DFT (r2SCAN) predicts that Zn-doped 3C-SiC (F-43m, 7.6×10²⁰ cm⁻³, 1.56% of C sites substituted) (neutral dopants on a regular lattice, r2SCAN cell of the dopant-free crystal, SOC off) (remark: not checked against measurements) has a calculated E − E_VBM of the second-lowest majority-spin impurity band in the gap, band average of 1.34 eV, a calculated lowest energy of the second-lowest majority-spin impurity band in the forbidden gap, measured from the valence-band maximum of 1.18 eV, a calculated top of the second-lowest in-gap impurity band (majority spin) vs. VBM of 1.50 eV, a filling fraction of the second-lowest in-gap impurity band in the majority-spin channel of 100 %, a fraction on the zinc atom of the second-lowest majority-spin impurity band in the gap of 27 % and a fraction of the second-lowest majority-spin in-gap impurity band localized on the neighbors of Zn of 27 %.